PET-OMat-S (machine-learned potential) run on monoclinic HfNb₃N₄ (space group No. 15) finished: formation energy = -1.25 eV per atom
DFT (PBE) run on hexagonal RuNiGe (space group No. 194) (remark: doubtful: it includes the strain energy of another functional's geometry) finished: formation energy = -0.08 eV per atom
DFT (PBE) run on trigonal HfTi₂C₃ (space group No. 164) finished: formation energy = -0.89 eV per atom
DFT (PBE) run on orthorhombic RuCo₄Si₁₀ (space group No. 71) finished: formation energy = -0.42 eV per atom
AM05 run on tetragonal Li₂Au (space group No. 140) finished: formation energy = -0.35 eV per atom
MACE-MPA-0 (machine-learned potential) run on tetragonal BaSrZrTiO₆ (space group No. 129) finished: formation energy = -3.31 eV per atom
MACE-MPA-0 (machine-learned potential) run on ZnLu2O4 (space group I4/mmm) finished: formation energy = -2.76 eV per atom
MACE-MPA-0 (machine-learned potential) run on B2 CuZr finished: formation energy = -0.11 eV per atom
PET-OMat-S (machine-learned potential) run on hexagonal Au₂Ge (space group No. 194) finished: formation energy = 0.07 eV per atom
DFT (PBEsol) run on orthorhombic CaSnHf₂O₆ (space group No. 38) finished: formation energy = -3.04 eV per atom
r2SCAN meta-GGA run on Ir4InAlB4 (space group C2/m) (remark: doubtful: it includes the strain energy of another functional's geometry) finished: formation energy = -0.33 eV per atom
DFT (PBEsol) run on monoclinic Ti₃CuAl₂ (space group No. 10) finished: formation energy = -0.30 eV per atom
SevenNet-0 (machine-learned potential) run on trigonal Sc₂InN₃ (space group No. 164) finished: formation energy = -1.21 eV per atom
DFT-LDA run on trigonal Pb₄S₂SeTe (space group No. 156) finished: formation energy = -0.32 eV per atom
SevenNet-0 (machine-learned potential) run on orthorhombic BC₂N (space group No. 17) finished: formation energy = -0.19 eV per atom
DFT (PBE) run on tetragonal Zr₅CN₄ (space group No. 87) finished: formation energy = -1.63 eV per atom
PET-OMAD-S (machine-learned potential) run on orthorhombic TiTaNbRu₃ (space group No. 25) finished: formation energy = -0.41 eV per atom
r2SCAN meta-GGA run on Al4NPAs2 (space group Cm) finished: formation energy = -0.66 eV per atom
DFT-LDA run on rock-salt SnTe (space group Fm-3m) (remark: doubtful: it includes the strain energy of another functional's geometry) finished: formation energy = -0.27 eV per atom [expt.: formation enthalpy = -61.1 kJ/mol (cubic)]
DFT (PBEsol) run on monoclinic Ba₃Pb₃P₄S₁₆ (space group No. 12) finished: formation energy = -0.83 eV per atom
SevenNet-0 (machine-learned potential) run on NiAs-type nickel(II) selenide (remark: doubtful: it includes the strain energy of another functional's geometry) finished: formation energy = -0.24 eV per atom [expt.: NiSe (phase not stated): formation enthalpy = -74.9 kJ/mol (298 K)]
DFT (PBEsol) run on cubic Pb₂HfTiO₆ (space group No. 225) finished: formation energy = -2.44 eV per atom
DFT (PBE) run on orthorhombic GeTeO₄ (space group No. 65) finished: formation energy = -1.10 eV per atom
PET-OMat-S (machine-learned potential) run on AgNiPdSn (space group P3m1) finished: formation energy = 0.13 eV per atom
r2SCAN meta-GGA run on monoclinic NbW₃O₈ (space group No. 8) finished: formation energy = -2.08 eV per atom
DFT (PBEsol) run on tetragonal Sr₂HfZrO₆ (space group No. 123) finished: formation energy = -3.42 eV per atom
DFT (PBE) run on monoclinic SrCo₂P₃ (space group No. 14) finished: formation energy = -0.54 eV per atom
DFT (PBEsol) run on monoclinic In₆Te₇ (space group No. 11) finished: formation energy = -0.24 eV per atom
MACE-MPA-0 (machine-learned potential) run on trigonal ScAlBN₃ (space group No. 164) (remark: doubtful: it includes the strain energy of another functional's geometry) finished: formation energy = -0.28 eV per atom
DFT-LDA run on trigonal RbAu₃O₂ (space group No. 164) (remark: doubtful: it includes the strain energy of another functional's geometry) finished: formation energy = -0.32 eV per atom
r2SCAN meta-GGA run on In2Ga3AlSb6 (space group P3m1) finished: formation energy = -0.22 eV per atom
r²SCAN+rVV10 run on trigonal NbW₃S₂Se₆ (space group No. 156) (remark: doubtful: it includes the strain energy of another functional's geometry) finished: formation energy = -0.77 eV per atom